DFT results

formula, space group, system, functional, remark, result, measured
SnBiSbTe4, R3m, -, rev-vdW-DF2, doubtful: the gap is so narrow that the bands may be inverted, m_h* (harmonic average over directions) 0.071 mₑ, -
t-hafnia(100) surface, -, film thickness 12.4 Å, HSE06@PBE, -, calculated band-gap energy 5.2 eV, "bulk HfO2 (monoclinic, P21/c): band gap = 5.7 eV"
HfZr3O8, Pmm2, "neutral fluorine at an interstitial site (F(i)), 24 atoms per supercell, pure elements as reference", SevenNet-0 (machine-learned potential), -, formation energy 0.1 eV, -
GeSb2Se4, R3m, "two-dimensional structure, 1 ML", DFT (LDA), doubtful, E_vac − E_CBM 4.8 eV, -